## amorphous Ga-Zn oxide (Ga:Zn = 1:1), O atom (bonded to 1 Ga and 2 Zn; 2.95 Å from the defect) at interstitial H (charge -1; as H on metal; nearest metals Zn at 1.6 Å, Zn at 1.6 Å, Ga at 2.7 Å, Ga at 3.0 Å and Ga at 3.4 Å)
r²SCAN results
remark: not checked against measurements; a learned potential made the glass; usually not the lowest form at this charge; includes a lasting rearrangement of the glass; without the cell's charged background, about 0.2 eV higher per unit of positive charge; with the core hole its sign may differ
initial-state O 1s binding-energy shift (relative to its element's mean in the defect-free film): -0.45 eV
initial-state O 1s binding-energy shift (relative to the same atom without the defect): -0.03 eV

## sapphire (Al2O3), Hg substitutional on Al, total magnetic moment 0 μB for q = -1 and 1 μB for q = -2
r²SCAN results
remark: this method missed its lab check
transition level above valence band (-1/-2): 6.45 eV
transition level below conduction band (-1/-2): 0.70 eV

## TiSi2 (titanium silicide) [Cmcm, orthorhombic], interstitial Ar atom, at 1 bar Ar, assuming no compound formation
RPBE on rescaled r2SCAN geometries results
remark: not checked against measurements; the lowest interstitial has a host atom off its site, which may take a high barrier to reach; the small cell strains the interstitial, raising its energy
log10 of the solubility in Ar atoms per host atom (100 °C): -151.7
log10 of the solubility in Ar atoms per host atom (400 °C): -87.2
log10 of the solubility in Ar atoms per host atom (800 °C): -57.2

## amorphous gallium zinc oxide with an atomic Ga:Zn ratio of 1:5, 60 Zn atoms, defect-free quenched configuration #7
r2SCAN with semicore states results
remark: such values missed their lab check; a learned potential made the glass
mean size of the quadrupole coupling C_Q of ⁶⁷Zn (over all): 22.8 MHz
mean size of the quadrupole coupling C_Q of ⁶⁷Zn (over the 53 bonded to 4 O): 21.8 MHz
mean size of the quadrupole coupling C_Q of ⁶⁷Zn (over the 5 bonded to 5 O): 21.7 MHz